Simulation summary

* MgZnAl₄S₈ in F4̄3m, No. 216: DFT (PBEsol) electron effective mass 0.40 mₑ
* WMo₃Te₆S₂ in Pm, No. 6: DFT (r2SCAN) electron effective mass 0.62 mₑ
* Al2HfO5 in Cmcm: DFT (PBEsol) electron effective mass 0.42 mₑ
* ReVS₃Te in Pmn2₁, No. 31, atomically thin sheet, 1 ML: SCAN electron effective mass 0.55 mₑ
* MgGeTi₂O₆ in R3, No. 146: DFT-LDA electron effective mass 2.27 mₑ
* Hf₂ZrS₄Se₂ in C2/m, No. 12: PBE+D3(BJ) (remark: doubtful) electron effective mass 0.51 mₑ
* BiScSb₂Se₂Te₄ in Pm, No. 6: WC electron effective mass 0.40 mₑ
* CsRb3F4 in Pm-3m: DFT (r2SCAN) electron effective mass 0.47 mₑ
* TaNbP2O10 in P4mm: DFT (r2SCAN) electron effective mass 1.65 mₑ
* MgCd4ZnSeS5 in Pm: BLYP electron effective mass 0.16 mₑ
* Zn₂SiGeN₄ in Pc, No. 7: DFT (PBEsol) electron effective mass 0.26 mₑ
* NaAg₃Li₄S₄ in P4̄3m, No. 215: DFT (PBE) electron effective mass 0.20 mₑ